r2SCAN run on DyAlO3 in Pnma finished: theoretical density = 7.78 g/cm³, energy above the lowest-energy combination of other phases = -9 meV atom⁻¹ [experiment: density = 7.702 g/cm³ (perovskite, from unit-cell volume)]
r2SCAN run on SrCu2Si in R-3m finished: theoretical density = 5.16 g/cm³, energy above the lowest-energy combination of other phases = 6 meV atom⁻¹, cohesive energy Ec = 3.88 eV atom⁻¹, density of states at the Fermi level = 0.30 per eV per atom
PBEsol run on Zr2Nb3C4O in R-3m finished: theoretical density = 7.57 g/cm³, energy above the lowest-energy combination of other phases = 81 meV atom⁻¹, density of states at the Fermi level = 0.37 per eV per atom
r2SCAN run on AgCu2TaSe4 in P-42m finished: theoretical density = 6.08 g/cm³, energy above the lowest-energy combination of other phases = -7 meV atom⁻¹, cohesive energy Ec = 4.16 eV atom⁻¹
r2SCAN run on BeSc2Se4 in Pnma finished: theoretical density = 4.36 g/cm³, energy above the lowest-energy combination of other phases = 36 meV atom⁻¹, cohesive energy Ec = 4.78 eV atom⁻¹
PBEsol run on Sc3O4 in Cmmm finished: theoretical density = 3.97 g/cm³, energy above the lowest-energy combination of other phases = 110 meV atom⁻¹, density of states at the Fermi level = 0.22 per eV per atom
r2SCAN run on CaAl2SiS6 in P1 finished: theoretical density = 2.26 g/cm³, energy above the lowest-energy combination of other phases = 84 meV atom⁻¹, cohesive energy Ec = 4.46 eV atom⁻¹
r2SCAN run on BaY2Au2ZnSb4 in I-42d finished: theoretical density = 8.03 g/cm³, energy above the lowest-energy combination of other phases = 114 meV atom⁻¹, cohesive energy Ec = 3.69 eV atom⁻¹